Relaxed structures from a DFT study of a free-standing (010) film of 3 cation layers cut from β (C2/m) Ga2O3; indexed on a 12.2 × 3.0 × 5.8 Å cell, bare

They can include metastable forms, forms that only their symmetry keeps from distorting, and reference structures, such as a clean host or a free molecule. Many lattices were held, and may come from another functional. Learned potentials proposed many of the starting structures, and made any amorphous part.

A film (12 Ga and 18 O atoms), relaxed in r2SCAN+rVV10:
30
Lattice="5.8131 0 0 2.8975 11.8942 0 0 0 19.5" pbc="T T F"
O 4.902 8.261 7.016
Ga 4.891 6.738 7.99
O 2.921 2.307 8.129
Ga 4.739 9.546 8.287
O 6.1 5.474 8.382
O 3.251 5.747 8.566
O 6.165 10.802 8.677
Ga 3.081 3.918 8.866
Ga 3.122 0.756 9.072
O 3.409 10.486 9.093
O 4.476 7.897 9.557
O 7.316 8.265 9.783
Ga 2.841 7.051 9.968
Ga 6.005 4.98 10.123
Ga 7.444 10.231 10.095
O 4.599 0.799 10.164
O 4.468 3.842 10.323
O 1.746 3.872 10.357
O 1.882 0.695 10.554
Ga 5.822 7.949 10.911
Ga 4.173 10.806 10.856
O 5.696 9.778 11.196
Ga 4.607 2.066 11.414
O 5.889 6.223 11.432
Ga 1.608 2.212 11.516
Ga 3.191 4.563 11.624
O 2.972 6.293 11.619
O 2.62 10.412 11.639
O 3.148 2.847 12.368
O 5.971 2.436 12.484
